When YbMnB4 [P4/mmm] is calculated with DFT (r2SCAN), the ΔEf is -0.42 eV per atom. When hexagonal GdMo2BeB5 [P6_3/mmc, hexagonal] is calculated with DFT (r2SCAN), the ΔEf is -0.46 eV per atom. When Ba2MnCl6 [Fm-3m] is calculated with DFT-PBE, the ΔEf is -2.02 eV per atom. When monoclinic Na2UTcO6 [P2_1/c, monoclinic] is calculated with DFT (r2SCAN), the ΔEf is -2.47 eV per atom.